chromatite (CaCrO4), partner: Au(111), face: (1 0 1); r²SCAN+rVV10; work of adhesion to Au(111) (r2SCAN+rVV10): 0.54 J m⁻²; Wad/W_coh with Au(111) (r²SCAN+rVV10): 0.23; interfacial energy γ with the gold (111) surface calculated using r2SCAN+rVV10: 1.41 J m⁻²